{"compound": "bare β-Si₃N₄(101̄0) after 2 N → 3 O substitution at 3.0 nm⁻²", "system": "recoil ejection of SiO3 from the surface, kick along the outward normal to the group SiO3 as a whole with ligands that it shared with its neighbours, which has 1 Si-N and 3 O-Si bonds to the surface and whose Si lies 1.04 Å below the highest atom, 1.32 nm² cell at 0 K, one trajectory after a recoil of 27.13 eV", "method": "r2SCAN molecular dynamics", "E_k of SiO₃ normal to the surface (t = 6.58 fs) [eV]": 23.27, "E_k of SiO₃ normal to the surface (t = 13.52 fs) [eV]": 17.45, "E_k of SiO₃ normal to the surface (t = 22.25 fs) [eV]": 12.52, "E_k of SiO₃ normal to the surface (t = 31.61 fs) [eV]": 9.67, "E_k of SiO₃ normal to the surface (t = 42.15 fs) [eV]": 8.08, "E_k of SiO₃ normal to the surface (t = 52.75 fs) [eV]": 7.06}